First-principles data

We ran PET-OMat-S (machine-learned potential) on Ni2AgCu3 [Pm] and found that its lowest zone-center optical phonon frequency (negative if imaginary) is 80.03 cm⁻¹. When PtO [P4$_{2}$/mmc, no. 131] is calculated with DFT-r2SCAN, the ρ$_{calc}$ is 13.52 g cm⁻³, the lattice parameter along the a axis is 3.130 Å and the avg. NN distance at the Pt site (4 neighbors) is 2.049 Å. In the lab, it shows a density of 14.1 g/cm³ and a = 3.046, c = 5.348 Å (tetragonal, PtS type). When In$_{2}$ClBr [R-3m, no. 166] is calculated with HSE06@PBE, the computed band-gap energy is 1.48 eV. When Sr$_{2}$ZrTiO$_{6}$ [I4/m, no. 87] is calculated with DFT-r2SCAN, the lowest zone-center optical phonon frequency (negative if imaginary) is -29.93 cm⁻¹, the average electronic part of the relative permittivity is 4.841, the n$_{avg}$ (long-wavelength limit, mean over directions) is 2.200 and the extraordinary minus ordinary refractive index is 0.015. We ran DFT-PBE on NaInO$_{2}$ [R-3m, no. 166] (+2.4% equibiaxial strain in (0001), other strain components zero) and found that its electron band mass is 0.25 m_0. When Cd$_{3}$Be$_{3}$SSe$_{5}$ [P3m1, no. 156] is calculated with DFT-PBE, the atomic volume is 22.6 Å³/atom. When Hf$_{2}$Zr$_{3}$C$_{5}$ [R-3m, no. 166] (uniaxial strain ε = -1.5% along [1-100]) is calculated with DFT-PBEsol, the atomic volume is 12.4 Å³/atom. We ran PET-MAD-S 1.6+D3(BJ) (machine-learned potential) on Hf$_{2}$Zr$_{3}$O$_{10}$ [R-3m, no. 166] (at 4 gigapascals) and found that its atomic volume is 10.6 Å³/atom.